Task: estimate the r2SCAN meta-GGA result for monoclinic CaYCrNbO6 [Pc].
Answer: magnetic moment per atom 0.00 Bohr magnetons per atom

Task: estimate the r²SCAN+rVV10 result for tetragonal Cs3Sr2Ta3O10 [I4/mmm].
Answer: E_f -2.92 eV per atom

Q: What does HSE06+D3 give for monoclinic BSe [C2/m]?
A: The E_f is -0.25 eV per atom.

Task: estimate the r²SCAN+rVV10 result for orthorhombic CsK5Mg6F18 [Cmcm].
Answer: G-modulus 44 GPa and Young's modulus 109 GPa

Q: What does r2SCAN meta-GGA give for W3TeS5 [Pnma]?
A: The cell volume per atom is 20.9 Å3/atom.

Task: estimate the HSE06 hybrid DFT result for triclinic K4TlVMo2O12 [P-1].
Answer: theoretical bandgap energy 4.02 eV

Task: estimate the r2SCAN meta-GGA result for cubic ordered CoGa0.5Al0.5 [Fm-3m].
Answer: magnetic moment per atom 0.00 Bohr magnetons per atom

Task: estimate the r2SCAN meta-GGA result for hexagonal ScHfN2 [P6_3/mmc].
Answer: G-modulus 163 GPa and Young's modulus 401 GPa